We ran r²SCAN on BaFeSbO6 (space group P312) (spins ferromagnetic) and found that its volume per atom is 14.6 Å^3/atom.